## TaLaAs (#129)
r²SCAN results
ħω_p (directional average): 3.906 eV
unscreened plasma energy in the basal plane: 4.357 eV
c-axis unscreened plasma energy: 2.792 eV
product of resistivity and electron mean free path, averaged over directions: 13.91 10⁻¹⁶ Ω m²
ab-plane ρ × λ: 11.01 10⁻¹⁶ Ω m²
ρ0 × λ (∥ c): 29.42 10⁻¹⁶ Ω m²